Computed values

Formula  Symmetry  System  Method  Remark  Result
OsAl  Pm-3m  vacancy-mediated migration of Re, substituting for Al, as a complex with a vacant Al site  DFT-r2SCAN  in the lowest pair an atom of Os has filled the Al vacancy and left its own site empty  Bader charge of Re (in the lowest state) 0.42 e; magnetic moment of Re (in the lowest state) 0 μB; relaxation volume (in the lowest state) 0.2 Å³; shortest Re-Os distance (in the lowest state) 2.52 Å; shortest Re-Al distance (in the lowest state) 2.90 Å
RuAl (ruthenium aluminide)  Pm-3m  randomly placed Rh atoms on Ru sites, 25.0 defects per 100 lattice sites, i.e. 50% of the Ru sublattice, static lattice, directionally averaged  r2SCAN + Kubo-Greenwood on PBEsol geometries  -  residual resistivity 12.0 μΩ cm; residual resistivity per defect concentration 0.48 μΩ cm per % of sites
Si2N2O  Cmc21  B on Si's site next to P on Si's site, charge +1, spin 1/2, about C1 symmetry, nucleus: O with 2 Si at 1.61 to 1.65 Å, 2.69 Å from the atom with the most spin  DFT-HSE06  not fully relaxed  net p spin on the atom (in its PAW sphere) 0.020 electrons
amorphous InGaO_x (In/Ga = 1/2)  -  Ga atom (bonded to 4 O at 1.78 to 1.87 Å), sample 8, generated by quenching, no defect introduced  LAK on r2SCAN geometries  such values missed their lab check; a learned potential made the glass; the sign means little, as η is near 1  quadrupole coupling C_Q of ⁷¹Ga -17.9 MHz
elementary step H2O* + Cl* → HCl* + OH* on HfSi(210) with Si termination (b < c < a setting)  -  -  harmonic transition-state theory on optB88-vdW//rev-vdW-DF2  the same calculation in rev-vdW-DF2 missed its lab check on barriers; freeing the products takes more than this barrier; no saddle was found on the path; a reactant or product has no intact minimum  log10 of the forward rate constant in s⁻¹ (200 °C, per site at unit coverages) 3.1; log10 of the forward rate constant in s⁻¹ (300 °C, per site at unit coverages) 5.1; log10 of the forward rate constant in s⁻¹ (400 °C, per site at unit coverages) 6.5
gaseous CuCp(C2Me2)  -  name: (2-butyne)(cyclopentadienyl)copper  binary-encounter-Bethe (BEB) theory on G0W0 levels//ωB97X-D3(BJ)  not checked against measurements  total electron-impact ionization cross section at 50 eV 24.1 Å²; total electron-impact ionization cross section at 70 eV 25.9 Å²; total electron-impact ionization cross section at 100 eV 25.8 Å²; total electron-impact ionization cross section at 200 eV 21.4 Å²; total electron-impact ionization cross section at 500 eV 13.3 Å²; total electron-impact ionization cross section at 1000 eV 8.28 Å²
amorphous InZnO_x (In/Zn = 2/1)  -  In atom (bonded to 6 O; 2.58 Å from the defect) at an O vacancy with one H 4.4 Å away (charge -1; as H on metal; the missing O was bonded to 2 In and 2 Zn; the metals nearest to the vacant site are In at 1.8 Å, In at 2.0 Å, Zn at 2.2 Å, Zn at 3.2 Å and In at 3.5 Å)  LAK on r2SCAN geometries  such values missed their lab check, which had only other elements; a learned potential made the glass; the structure isn't a minimum in HSE06; it may ionize in a larger cell; metals trap two of the electrons, and in HSE06 such forms are almost never as stable as charge +1  quadrupole coupling C_Q of ¹¹⁵In -124 MHz
tetragonal strontium titanate  I4/mcm  Os-on-Ti substitution (Os_Ti), charge 0, spin 1, about C1 symmetry, nucleus: O with 1 Ti at 1.89 Å, 1 Os at 2.00 Å and 2 Sr at 2.69 to 2.70 Å, 2.0 Å from the atom with the most spin  r2SCAN on HSE06 geometries  some of the distortion may be the host's own  quadrupole coupling eQVzz/h of ¹⁷O -3.46 MHz; net spin on the atom (in its Voronoi cell) 0.051 electrons
Mg interstitial in a-Nb2O5  -  charge state +2, averaged over cells  r2SCAN+rVV10 on r2SCAN geometries  not checked against measurements; a learned potential made the glass  barrier to migrate 10 Å from its lowest site 1.64 eV
the reaction cyclo[CCHCHCHCHCH]* → cyclo[CCCHCHCHCH]* + H* on Ru/Si-terminated CsCl-type RuSi(110) precovered with 12.3 Si per nm²  -  0.97 nm² cell  RPBE//rev-vdW-DF2  the barrier may be too high, as the path starts above the reactants' lowest state; the surface itself rearranges  reverse activation barrier from the separately adsorbed products 1.25 eV; energy of the transition state less that on the clean surface, both relative to the gas -0.25 eV
reaction WF5(NiPr2)(g) + e⁻ → WF4(NiPr2)⁺(g) + F⁻(g) + e⁻  -  -  PBE0-D3(BJ)//ωB97X-D3(BJ)  not checked against measurements  thermochemical threshold energy at 0 K 8.35 eV
hexagonal La2O3  P-3m1  interstitial H next to interstitial H, charge 0, atom: O with 4 La at 2.33 to 2.46 Å, 2.4 Å from the defect  DFT-r2SCAN  -  Bader charge of O (ground state) -1.36 e; change in the Bader charge of O (from the perfect crystal) 0.00 e
4H-SiC  P63mc  S on C's site next to vanadium (V, which isn't a vacancy) on Si's site, 4H polytype, charge +1, spin 1, on the quasi-cubic site of C and the quasi-cubic site of Si, about C3v symmetry, nucleus: S with 3 Si at 2.18 Å and 1 V at 2.31 Å, part of the defect, 2.31 Å from the atom with the most spin  PBEsol on HSE06 geometries  the isotropic part lacks core polarization  isotropic ³³S hyperfine coupling a -9.86 MHz; axial ³³S hyperfine coupling b (A∥ = a + 2b) -0.35 MHz
amorphous In2O3  -  O atom (bonded to 3 In; 2.69 Å from the defect) at an O vacancy holding two H (charge +2; as one H on metal and a hydroxyl; the missing O was bonded to 4 In; nearest metals In at 2.0 Å, In at 2.3 Å, In at 2.4 Å, In at 2.9 Å and In at 4.0 Å)  DFT-r2SCAN  not checked against measurements; a learned potential made the glass; without the cell's charged background, about 0.2 eV higher per unit of positive charge; with the core hole its sign may differ  initial-state O 1s binding-energy shift (relative to its element's mean in the defect-free film) -0.16 eV; initial-state O 1s binding-energy shift (relative to the same atom without the defect) 0.47 eV
N on Si's site with added H near the SiO2/Si(001) interface, model 3  -  7.3 angstroms inside the silicon from interface 1  DFT-HSE06  one site in one model; the passivant doesn't stay bonded at the defect; not checked against measurements  binding energy (positive if bound) relative to interstitial H 8.3 Å into the Si (Fermi level at the VBM of Si) 1.22 eV; binding energy (positive if bound) relative to interstitial H 8.3 Å into the Si (Fermi level at mid-gap of Si) 2.11 eV; binding energy (positive if bound) relative to interstitial H 8.3 Å into the Si (Fermi level at the CBM of Si) 1.67 eV
HfO2/SiO2 on Si0.75Ge0.25(001) strained to Si  -  added Br atom (bonded to 1 Si at 2.23 Å; 1.5 Å into the amorphous SiO2 from the Si0.75Ge0.25/SiO2 interface at the channel's lower face) at a Si dangling bond (backed by two Ge and one O) with added Br (charge 0; 0.6 Å into the amorphous SiO2 from the Si0.75Ge0.25/SiO2 interface at the channel's lower face) in a stack  r2SCAN ΔSCF on HSE06 geometries  atoms' shifts narrowly missed their lab check; one small model of the interface; the alloy is an ordered stand-in  core-level Br 3d5/2 binding energy (from the valence band maximum of Si0.75Ge0.25, calibrated to one measured line) 69.43 eV
ScF3(100) (5-fold-coordinated site)  -  ligand transfer F* + Si(CH3)3(NMe2) → NMe2* + SiF(CH3)3, which hands NMe2 to a top Sc atom (originally bonded to 5 F), in-plane supercell area: 1.62 nm2  HSE06-D3(BJ)//r2SCAN+rVV10  r2SCAN+rVV10 missed its lab check on barriers; the product has a lower form  overall barrier (largest rise from any state to a later one, desorption included) 2.46 eV
ordered Mg0.125Zn0.875Se  F-43m  Re-on-Zn substitution (Re_Zn), at the 4b lattice site of an ordered alloy, with 4 selenium neighbours averaging 2.47 Å from the site, atoms exchanged with the pure elemental phases  DFT-HSE06  a hybrid suits this metal reservoir poorly; not checked against measurements  formation energy with Fermi level in mid gap 4.28 eV; most stable charge with Fermi level in mid gap 1 e; formation energy with Fermi level at valence band top (charge +3) 2.44 eV; formation energy with Fermi level at valence band top (charge +2) 2.49 eV; formation energy with Fermi level at valence band top (charge +1) 3.03 eV; formation energy with Fermi level at valence band top (charge 0) 4.51 eV
amorphous GaZnO_x (Ga/Zn = 5/1)  -  O atom (bonded to 2 Ga and 1 Zn at 1.81 to 2.02 Å), sample 8, generated by quenching, no defect introduced  r2SCAN with semicore states  such values missed their lab check; a learned potential made the glass  quadrupole coupling C_Q of ¹⁷O 5.47 MHz
amorphous In-Ga oxide (In:Ga = 3:1)  -  O atom (of a hydroxyl; neighbours Ga at 2.08 Å (which has 6 O), In at 2.14 Å (5 O), Ga at 2.16 Å (5 O); H at 0.992 Å; 0.99 Å from the defect) at interstitial H (charge +1; as a hydroxyl; nearest metals In at 2.6 Å, Ga at 2.6 Å, Ga at 2.7 Å, In at 2.9 Å and In at 2.9 Å)  LAK ΔSCF on r2SCAN geometries  a learned potential made the glass; without the cell's charged background, about 0.2 eV higher per unit of positive charge  core-level O 1s binding-energy shift (relative to its element's mean in the defect-free film) 1.80 eV
HfO2 (hafnium oxide)  Pca2_1  H interstitial defect complexed with a Ti-on-Hf substitution (H_i–Ti_Hf), charge +2, C1 symmetry, local vibrational mode: the 2nd highest of 3, a bend or wag of H across its bond to O  HSE06 at r2SCAN's lattice  -  harmonic wavenumber 992 cm-1
alpha-alumina  -  Mg-on-Al substitution complexed with a Cl-on-O substitution (Mg_Al–Cl_O), charge +1, spin 1/2, about C1 symmetry, nucleus: Al with 6 O at 1.86 to 1.96 Å, 1.96 Å from the atom with the most spin  DFT-HSE06  this charge is never the stable one; the isotropic part lacks core polarization  isotropic ²⁷Al hyperfine coupling a -13.8 MHz; axial ²⁷Al hyperfine coupling b (A∥ = a + 2b) 0.88 MHz
Ir(111) (clean)  -  band of the symmetric C-H stretch of CH2 bonded to C and Ir (mixed with the antisymmetric C-H stretch of CH3 bonded to C; one mode per cell) at the reacting site before the step ZnEt* → Zn* + Et* (earlier: ZnEt2 dissociates at its bond to Et), slab model with a cell area of 1.0 nm²  rev-vdW-DF2  such values missed their lab check in r2SCAN+rVV10  harmonic wavenumber 2922 cm-1
amorphous InZnO_x (In/Zn = 1/3)  -  O atom (bonded to 2 In and 2 Zn; 3.86 Å from the defect) at an O vacancy (charge +2; the missing O was bonded to 1 In and 3 Zn; nearest metals Zn at 2.1 Å, Zn at 2.1 Å, In at 2.5 Å, Zn at 2.8 Å and In at 3.3 Å)  HSE06 on r2SCAN geometries  such values missed their lab check; a learned potential made the glass  quadrupole coupling C_Q of ¹⁷O 0.87 MHz
Hf (hafnium)  P6_3/mmc  vacancy-mediated migration of In, substituting for Hf, as a complex with a vacant Hf site  RPBE on r2SCAN geometries  the same calculation in r2SCAN missed its lab check on differences between solutes  activation energy of diffusion with equilibrium vacancies 3.05 eV; activation energy of diffusion at a fixed vacancy concentration 0.80 eV
gaseous CrO2Et2  -  name: diethyldioxochromium  ωB97M-V//ωB97X-D3(BJ)  -  change in the cation's energy on relaxing from the neutral's geometry (the cation is rearranged) -2.66 eV; change in the anion's energy on relaxing from the neutral's geometry -0.50 eV
Y- and H-doped o-HfO2 (Pca2₁), Y on 3.12% of cation sites and H on 1.56% of anion sites  -  fully relaxed, one Hf31YO63H special quasirandom structure (SQS), single-domain, x_1 along the long axis and x_3 along P, with P referenced to fluorite  DFT-HSE06  not checked against measurements  piezoelectric constant d33 -1.6 pm/V; piezoelectric constant d31 -3.7 pm/V; piezoelectric constant d32 -1.5 pm/V; piezoelectric constant d15 -3.2 pm/V; piezoelectric constant d24 5.3 pm/V; piezoelectric constant d33,f of a clamped film (along c) -3.05 pm/V
3C-SiC:Mg (F-43m, 1.56% of C sites, [Mg] = 7.6×10²⁰ cm⁻³)  -  periodic dopant array, charge state q = 0, cell fixed to the undoped r2SCAN lattice, local symmetry 3m, no SOC  DFT-r2SCAN  not checked against measurements; another form is close in energy, and other methods may prefer it  band velocity relative to the undoped band's (corrected for the array's band folding, valence band, at the level that one hole per dopant would reach) 0.90; spectral weight kept by the unfolded band (valence band, at the level that one hole per dopant would reach) 83 %; share of the band on Mg (valence band, at the level that one hole per dopant would reach) 0.1 %; share of the band on the replaced atom before doping (valence band, at the level that one hole per dopant would reach) 1.1 %
elementary step SiH2Cl2* → SiH2Cl* + Cl* on CoSi(100) (Co/Si termination, CO precoverage 3.4 nm⁻²)  -  periodic surface cell of 1.17 square nanometres  optB88-vdW//rev-vdW-DF2  not checked against measurements  reaction energy (each species adsorbed separately) -0.12 eV
gaseous Ga(NCO)3  -  name: tris(isocyanato)gallium  r2SCAN-D4//ωB97X-D3(BJ)  not checked against measurements; this method's vertical and adiabatic electronic energies are in an impossible order, so at least one is poor  vertical ionization energy 10.50 eV; adiabatic ionization energy 10.56 eV
zinc-blende ZnSe  F-43m  Nb-on-Zn substitution (Nb_Zn)  G0W0@r2SCAN + r2SCAN relaxation energies  less sure for a partly filled d or f shell; a charge may not be stable; an unsure finite-size correction; the host's gap may be too narrow; not converged with the cell's size; not checked against measurements  transition level above valence band (+3/+2) 0.39 eV
heavily doped InP (F-43m) with 1.56% substitution of In by Hg ([Hg] = 3.1×10²⁰ cm⁻³)  -  periodic doping, neutral charge state, lattice vectors held at pristine r2SCAN+rVV10 values, SOC off  LAK on r2SCAN geometries  the same calculation in HSE06 missed its lab check  calculated change in the band gap on doping (between the host-like band edges) -0.075 eV